DFT results

* the reaction Ir(EtCp)(cod)* + O* → Ir(cyclo[CCH2CH2CHCHCH2CH2CH])(EtCp)* + OH* on Ir(211) precovered with 7.7 O per nm², 1.82 nm² cell, cod: 1,5-cyclooctadiene: rev-vdW-DF2 (remark: this method missed its lab check on clean surfaces' barriers; the clean surface was searched harder than the layer; it binds differently on the clean surface; the clean surface's cell may differ in width) ΔE<sub>a</sub>,app (covered − clean), with gas-phase reference states 3.76 eV